compound	system	method	remark	result
hydroxylated cubic bixbyite In2O3(111) with 3.4 bridging OH groups per nm²	reaction O-H* + Ti(NMe2)4 → O-Ti(NMe2)3* + HNMe2 (first ligand exchange), in-plane supercell area 1.78 nm²	r2SCAN+rVV10	this method missed its lab check on barriers; a barrierless path may exist; a lower path may exist; other bonds change too	energy barrier measured from the adsorbed state 0.43 eV; ETS relative to separated reactants -1.32 eV; reverse barrier from the adsorbed products 1.27 eV; overall kinetic barrier for reaction and desorption (largest cumulative climb between any state and a later one) 0.69 eV
reaction Ru(cod)(CO)3* → Ru(cyclo[CCH2CH2CHCHCH2CH2CH])(CO)3* + H* on Ru(0001) precovered with 7.5 CO per nm²	1.59 nm² cell, cod: 1,5-cyclooctadiene	harmonic transition-state theory on optB88-vdW//rev-vdW-DF2	the same calculation in rev-vdW-DF2 missed its lab check on clean surfaces' barriers; a ligand is bound by another atom than usual; may be too fast, as any rise to the separated fragments isn't counted	decadic logarithm of the forward rate coefficient in s⁻¹ at 200 °C 6.6; decadic logarithm of the forward rate coefficient in s⁻¹ at 300 °C 7.6; decadic logarithm of the forward rate coefficient in s⁻¹ at 400 °C 8.4
bare, unpassivated (0001) surface of the α polymorph of Al2O3	B atom (bonded to 3 C, and to O of the surface) of intact adsorbed BMe3, adsorbate coverage of 0.73 per nm²	HSE06 ΔSCF on r2SCAN+rVV10 geometries	not checked against measurements	core-level B 1s binding-energy shift (relative to B bonded to 3 C in gaseous BMe3) -0.87 eV
the aqueous cleavage of the In-N bond of In(OH)F(H2O)-NHIn(OH)2(H2O) (a cluster model of InN) by HF	3 further explicit waters, etchant at 1 mol/L, a path on which the metal first binds the new group	PBE0-D3(BJ)/SMD//B3LYP-D4	this method missed its lab check; includes the metal's uptake of water; the metal may hold too few waters; forms with a further bridge, which can be much lower, were left out	G_rel of the reactant complex (RC) at 25 °C, with the infinitely separated reactants set to zero -47.1 kJ/mol; Gibbs free energy of the first transition state (In-F bond formation) relative to the separated reactants at 25 °C -16.4 kJ/mol; Gibbs free energy of the intermediate (bond intact, new non-water ligand on the metal) relative to the separated reactants at 25 °C -56.9 kJ/mol; Gibbs free energy of the product complex relative to the separated reactants at 25 °C -61.0 kJ/mol
amorphous In-Zn oxide (In:Zn = 5:1)	In atom (bonded to 4 O; 2.84 Å from the defect) at an O vacancy (charge +2; the missing O was bonded to 4 In; nearest metals In at 2.3 Å, In at 2.7 Å, In at 2.7 Å, In at 2.8 Å and In at 3.4 Å)	HSE06 on r2SCAN geometries	such values missed their lab check, which had only other elements; a learned potential made the glass	QCC C_Q for In-115 248 MHz
Al(N(CH3)2)(dmap) adsorbed on Al-terminated NiAl(100)	dmap: 1-dimethylamino-2-propoxide	rev-vdW-DF2	-	nearest-neighbour distance from adsorbate Al to surface Al 2.60 Å; shortest O–Al bond length between adsorbate and surface 1.90 Å; shortest N–Al bond length between adsorbate and surface 2.06 Å; maximum C-C bond length within the adsorbate 1.53 Å; Al–O bond distance in the adsorbate 1.91 Å; C–O bond distance in the adsorbate 1.45 Å
amorphous In-Ga-Zn oxide (In:Ga:Zn = 2:1:2)	H atom (neighbours Zn at 1.64 Å (which has 3 O), In at 2.07 Å (4 O); nearest O at 2.56 and 2.57 Å) at interstitial H (charge -1; as H on metal; nearest metals Zn at 1.6 Å, In at 2.1 Å, In at 2.6 Å, In at 3.0 Å and In at 3.4 Å)	DFT (r2SCAN)	such values missed their lab check, which had only other elements; a learned potential made the glass; usually not the lowest form at this charge	electric quadrupole coupling constant C_Q of the ²H nucleus 0.038 MHz; asymmetry ηQ of the quadrupole coupling tensor 0.73
reaction Rh(acac)(cod)* → Rh(cyclo[CH2CH2CHCHCH2CHCHCH])(acac)* + H* on Rh(211) precovered with 7.9 O per nm²	1.78 nm² cell, acac: acetylacetonate, cod: 1,5-cyclooctadiene	harmonic transition-state theory on optB88-vdW//rev-vdW-DF2	the same calculation in rev-vdW-DF2 missed its lab check on clean surfaces' barriers; the barrier may be too high, as the path starts above the reactants' lowest state; the surface itself rearranges; any barrier to entering the layer is left out; may be too fast, as any rise to the separated fragments isn't counted	log10 of the reactive sticking probability at 300 °C, assuming no blocking by the layer 0.0
dissociation of adsorbed SiH2I2 into SiHI2* and H* on Ni-terminated δ-Ni2Si(100) (lattice parameters b < a < c) bearing 5.7 I atoms per nm²	slab cell with a surface area of 1.05 nm²	harmonic transition-state theory on rev-vdW-DF2	this method missed its lab check on clean surfaces' barriers	log10 of the site-normalized backward rate constant in s⁻¹ at unit coverages, 300 °C 7.9; log10 of the reactive sticking probability at 300 °C, assuming no blocking by the layer 0.0
amorphous InGaZnO4 surface with 6.9 OH groups per nm²	band of the torsion of CH3 bonded to C (2 modes per cell) at the reacting site before the step O-SiH2(NHtBu)* + H2O → O-SiH2(OH)* + tBuNH2 (earlier: SiH2(NHtBu)2 binds at O-H and loses NHtBu as tBuNH2), 1.2 nm² per periodic cell	rev-vdW-DF2	not checked against measurements; one small patch, and a learned potential made the glass	infrared intensity per cell for polarization perpendicular to the surface 0.7 km/mol
clean TiN(100)	ordered monolayer of the thiol C6H5F9S (R-SH → RS* + ½ H2, R = 1H,1H,2H,2H-perfluorohexyl), surface density 3.2 molecules per nm², 2 in each cell	rev-vdW-DF2	this kind of calculation missed its lab check; such tilts were far too large	average cant angle of the tails, measured from the surface normal 45.5 deg
Ru(Me-amd)2(CO)2 adsorbed on Ru/Si-terminated CsCl-type RuSi(110)	Me-amd: N,N'-dimethylacetamidinate	r2SCAN+rVV10//rev-vdW-DF2	the same calculation in rev-vdW-DF2 missed its lab check on binding energies	harmonic-oscillator adsorption free energy at 10 Pa, 200 °C 0.29 eV
amorphous In-Ga oxide (In:Ga = 1:5)	Ga atom (bonded to 5 O at 1.90 to 1.96 Å), defect-free, quenched sample 8	r2SCAN with semicore states	such values missed their lab check; a learned potential made the glass	⁷¹Ga quadrupolar coupling constant C_Q 15.7 MHz
entrance-channel complex of the gas-phase WO2Cl2 + CH3SH → WO2(CH3S)Cl + HCl protolysis	S = 0	PW6B95-D3(BJ)//ωB97X-D3(BJ)	not checked against measurements	ΔH(298 K) relative to separated reactants -42.8 kJ/mol
amorphous In-Zn oxide (In:Zn = 2:1)	H atom (neighbours Zn at 1.62 Å (which has 3 O), Zn at 1.67 Å (3 O); nearest O at 2.72 and 2.77 Å) at interstitial H (charge -1; as H on metal; nearest metals Zn at 1.6 Å, Zn at 1.7 Å, In at 2.9 Å, In at 3.3 Å and Zn at 3.6 Å)	DFT (r2SCAN)	such values missed their lab check, which had only other elements; a learned potential made the glass; usually not the lowest form at this charge; includes a lasting rearrangement of the glass; the sign means little, as η is near 1	electric quadrupole coupling constant C_Q of the ²H nucleus 0.050 MHz; asymmetry ηQ of the quadrupole coupling tensor 0.91
zinc-blende-type AlN alloyed with Mg and Ge at cation fractions of 12.5% and 12.5%, respectively	σ = 0, single SQS configuration, Al36Mg6Ge6N48	DFT-PBEsol	not checked against measurements	energy difference from the wurtzite phase, E − E_wurtzite 10.4 meV per formula unit